Simulation summary

Task: estimate the HSE06 hybrid DFT result for Ba2Sc2Au2Te5Se [Pm, #6].
Answer: formation energy per atom -1.37 eV per atom

Task: estimate the DFT (PBEsol) result for manganese-site copper in MnFe3Co3Pt [P4mm, #99] (1 in 4) (remark: not the ground state).
Answer: a-axis lattice constant 3.570 Å, c-axis lattice parameter 7.276 Å, ⟨d⟩ from the doped site to its 12 NNs 2.583 Å and ΔV_atom/V_atom -0.093 %

Q: What does DFT (PBEsol) give for the (110) surface of ScHfZn2 [Fm-3m] (4.6 Å film)?
A: The WF is 3.53 eV.

Task: estimate the HSE06 hybrid DFT result for RuIrCo2Zn12 [Fmm2, #42].
Answer: formation energy per atom -0.01 eV per atom